First-principles data

Task: estimate the BEEF-vdW result for neutral antisite Ge on the Co sublattice (GeCo) in CaCoCuGe2 (I-4m2) (periodic cell with 25 atoms) (remark: doubtful).
Answer: total spin magnetic moment of the cell 2.303 μB

Task: estimate the LDA result for a Bi-for-Pt substitution (BiPt) (site 4 of 4) in a sheet of ordered PtS0.75Se1.25 (doped with 25% bismuth) (remark: doubtful).
Answer: total spin magnetic moment of the cell 0.000 μB and largest atomic spin magnetic moment 0.000 μB

Task: estimate the mBJ result for Hg substituting for Au in Ba2AuInO4 (P4/mmm) (1 in 4).
Answer: total spin magnetic moment of the cell 1 μB and largest atomic spin magnetic moment 0.238 μB

Task: estimate the r²SCAN result for a neutral O vacancy (VO) (site 3 of 4) in FePO4 (P-1) (periodic cell with 36 atoms).
Answer: total spin magnetic moment of the cell 0.000 μB and largest atomic spin magnetic moment 3.976 μB

Task: estimate the r2SCAN+rVV10 result for Sb substituting for Cr (site 2 of 2) in RbCrCl3 (C2/c) (1 in 8) (remark: not the ground state).
Answer: total spin magnetic moment of the cell 29 μB and largest atomic spin magnetic moment 3.582 μB

Task: estimate the r²SCAN result for Pb substituting for Nb in Ba2LaNbO6 (C2/m) (1 in 4).
Answer: total spin magnetic moment of the cell 1 μB and largest atomic spin magnetic moment 0.146 μB

Task: estimate the r²SCAN result for a Co-for-vanadium substitution (Co(V)) in Nb4VC2N3 (P3m1) (1/4 substitution) (remark: doubtful).
Answer: total spin magnetic moment of the cell 1.05 μB

Q: What does r2SCAN+D3(BJ)-ATM give for P substituting for C in Al4CN2O (I-42m) (1 in 5) (remark: doubtful)?
A: The total spin magnetic moment of the cell is 0.481 μB and the largest atomic spin magnetic moment is 0.005 μB.

Task: estimate the r²SCAN result for a neutral Cl vacancy (VCl) in AcOCl (P4/nmm) (periodic cell with 24 atoms).
Answer: total spin magnetic moment of the cell 0.999 μB and largest atomic spin magnetic moment 0.028 μB

Q: What does PBEsol+U give for neutral interstitial Li (Li(i)) in MnB2TiO6 (R-3) (periodic cell with 40 atoms)?
A: The total spin magnetic moment of the cell is 21 μB and the largest atomic spin magnetic moment is 4.660 μB.

Q: What does HSE give for neutral antisite Ni on the Ti sublattice (NiTi) (site 2 of 2) in Ti3Ni4As4 (I-42m) (periodic cell with 33 atoms)?
A: The total spin magnetic moment of the cell is 2 μB and the largest atomic spin magnetic moment is 1.091 μB.

Task: estimate the optB88-vdW result for a Nb-for-Si substitution (NbSi) (site 2 of 4) in SiO2 (P1) (1/16 substitution).
Answer: total spin magnetic moment of the cell 1 μB and largest atomic spin magnetic moment 0.668 μB